Calculated properties

When unstrained ZnTe (F-43m) is measured, the band gap is 2.3 eV (300 K). Calculations on ZnTe (P6422) (-1% biaxial strain in the (10-10) plane) with HSE06 yield a calculated band gap of 1.27 eV.